Pt2CuIn4 (R-3m) / r²SCAN / EFG Vzz (Cu): -7.21 ×10²¹ V/m² / ηQ(Cu): 0.00 / unsigned quadrupole coupling constant (QCC) of Cu: 38.4 MHz / highest Cu NQR frequency: 19.2 MHz
NiAgSb2 (P-3m1) / r²SCAN / EFG Vzz (Ni): -1.34 ×10²¹ V/m² / ηQ(Ni): 0.00 / unsigned quadrupole coupling constant (QCC) of Ni: 5.25 MHz / highest Ni NQR frequency: 2.62 MHz / EFG Vzz (Ag): -6.85 ×10²¹ V/m² / ηQ(Ag): 0.00
Ca3Ag8 (Im-3m) / r²SCAN / EFG Vzz (Ca): 0.60 ×10²¹ V/m² / ηQ(Ca): 0.00 / unsigned quadrupole coupling constant (QCC) of Ca: 0.596 MHz / highest Ca NQR frequency: 0.128 MHz
RbKHF (R3m) / r²SCAN / EFG Vzz (Rb): -1.78 ×10²¹ V/m² / ηQ(Rb): 0.00 / unsigned quadrupole coupling constant (QCC) of Rb: 5.76 MHz / highest Rb NQR frequency: 2.88 MHz / EFG Vzz (K): 0.80 ×10²¹ V/m² / ηQ(K): 0.00
HfTa3Co2 (Fmm2) / r²SCAN / EFG Vzz (Hf): 20.2 ×10²¹ V/m² / ηQ(Hf): 0.43 / unsigned quadrupole coupling constant (QCC) of Hf: 1647 MHz / highest Hf NQR frequency: 346 MHz / EFG Vzz (Co): 1.11 ×10²¹ V/m² / ηQ(Co): 0.55
MgZr4Zn5 (P4/mmm) / r²SCAN / EFG Vzz (Mg): -0.98 ×10²¹ V/m² / ηQ(Mg): 0.00 / unsigned quadrupole coupling constant (QCC) of Mg: 4.72 MHz / highest Mg NQR frequency: 1.42 MHz
Sc2NiSn6 (Cmmm) / r²SCAN / EFG Vzz (Sc): -0.35 ×10²¹ V/m² / ηQ(Sc): 0.89 / unsigned quadrupole coupling constant (QCC) of Sc: 1.88 MHz / highest Sc NQR frequency: 0.368 MHz / EFG Vzz (Ni): -1.54 ×10²¹ V/m² / ηQ(Ni): 0.22
LaCo2Zn2 (C2/m) / r²SCAN / EFG Vzz (La): -8.54 ×10²¹ V/m² / ηQ(La): 0.90 / unsigned quadrupole coupling constant (QCC) of La: 42.6 MHz / highest La NQR frequency: 8.33 MHz / EFG Vzz (Co): -4.94 ×10²¹ V/m² / ηQ(Co): 0.36
calcium bromide chloride (P21/m) / r2SCAN+rVV10 / EFG Vzz (Ca): 1.16 ×10²¹ V/m² / ηQ(Ca): 0.02 / unsigned quadrupole coupling constant (QCC) of Ca: 1.15 MHz / highest Ca NQR frequency: 0.246 MHz / EFG Vzz (Br): -2.72 ×10²¹ V/m² / ηQ(Br): 0.44
NiSiAsP2 (Cm) / r²SCAN / EFG Vzz (As): 10.3 ×10²¹ V/m² / ηQ(As): 0.37 / unsigned quadrupole coupling constant (QCC) of As: 77.4 MHz / highest As NQR frequency: 39.6 MHz
TiRhIrIn (I-4m2) / r²SCAN / EFG Vzz (In): 0.00 ×10²¹ V/m²
GdZnSn2 (P4/nmm) / r²SCAN / EFG Vzz (Gd): 1.71 ×10²¹ V/m² / ηQ(Gd): 0.01 / unsigned quadrupole coupling constant (QCC) of Gd: 52.4 MHz / highest Gd NQR frequency: 26.2 MHz / EFG Vzz (Zn): -1.65 ×10²¹ V/m² / ηQ(Zn): 0.02
Nb2PdGa3 (P63/mmc) / r²SCAN / EFG Vzz (Nb): -3.34 ×10²¹ V/m² / ηQ(Nb): 0.00 / unsigned quadrupole coupling constant (QCC) of Nb: 25.9 MHz / highest Nb NQR frequency: 4.31 MHz / EFG Vzz (Pd): 4.52 ×10²¹ V/m² / ηQ(Pd): 0.00
Rb3La2UTe6 (C2/m) / r2SCAN+rVV10 / EFG Vzz (La): 1.92 ×10²¹ V/m² / ηQ(La): 0.02 / unsigned quadrupole coupling constant (QCC) of La: 9.56 MHz / highest La NQR frequency: 2.05 MHz
Ac2(CN2)NI (Cmmm) / r²SCAN / EFG Vzz (C): -3.96 ×10²¹ V/m² / ηQ(C): 0.04 / EFG Vzz (I): 3.04 ×10²¹ V/m² / ηQ(I): 0.31 / unsigned quadrupole coupling constant (QCC) of I: 50.6 MHz / highest I NQR frequency: 14.9 MHz
ErHP4O12 (P21/c) / r²SCAN / EFG Vzz (H): 2.64 ×10²¹ V/m² / ηQ(H): 0.15 / unsigned quadrupole coupling constant (QCC) of H: 0.183 MHz / highest H NQR frequency: 0.144 MHz
Cs2Na3InO4 (P21/c) / r²SCAN / EFG Vzz (In): 5.21 ×10²¹ V/m² / ηQ(In): 0.22 / unsigned quadrupole coupling constant (QCC) of In: 97.3 MHz / highest In NQR frequency: 16.1 MHz
AgTi4S8 (C2/m) / r²SCAN / EFG Vzz (Ag): -1.75 ×10²¹ V/m² / ηQ(Ag): 0.51
Hg3PF6 (P-31m) / r²SCAN / EFG Vzz (P): -0.14 ×10²¹ V/m² / ηQ(P): 0.00 / EFG Vzz (F): 19.1 ×10²¹ V/m² / ηQ(F): 0.05
Ba2MnTe2F2 (P-4m2) / r2SCAN+rVV10 / EFG Vzz (Ba): 4.89 ×10²¹ V/m² / ηQ(Ba): 0.52 / unsigned quadrupole coupling constant (QCC) of Ba: 27.9 MHz / highest Ba NQR frequency: 14.6 MHz / EFG Vzz (Mn): 0.43 ×10²¹ V/m² / ηQ(Mn): 0.00
BaMg2Ge2 (I4/mmm) / r²SCAN / EFG Vzz (Ba): 6.68 ×10²¹ V/m² / ηQ(Ba): 0.00 / unsigned quadrupole coupling constant (QCC) of Ba: 38.1 MHz / highest Ba NQR frequency: 19.1 MHz / EFG Vzz (Mg): -0.19 ×10²¹ V/m² / ηQ(Mg): 0.00
CaMgAu2Ga2 (P-3m1) / r²SCAN / EFG Vzz (Ca): -0.87 ×10²¹ V/m² / ηQ(Ca): 0.00 / unsigned quadrupole coupling constant (QCC) of Ca: 0.858 MHz / highest Ca NQR frequency: 0.184 MHz / EFG Vzz (Mg): 0.55 ×10²¹ V/m² / ηQ(Mg): 0.00
Cs2YbInI6 (Fm-3m) / r2SCAN+rVV10 / EFG Vzz (Cs): -0.02 ×10²¹ V/m² / EFG Vzz (In): -0.05 ×10²¹ V/m² / ηQ(In): 0.00 / unsigned quadrupole coupling constant (QCC) of In: 0.897 MHz / highest In NQR frequency: 0.149 MHz / EFG Vzz (I): 24.3 ×10²¹ V/m²
Mg(CH2N5)2·4H2O (P-1) / r2SCAN+rVV10 / EFG Vzz (Mg): 0.42 ×10²¹ V/m² / ηQ(Mg): 0.53 / unsigned quadrupole coupling constant (QCC) of Mg: 2.03 MHz / highest Mg NQR frequency: 0.579 MHz / EFG Vzz (C): 1.44 ×10²¹ V/m² / ηQ(C): 0.20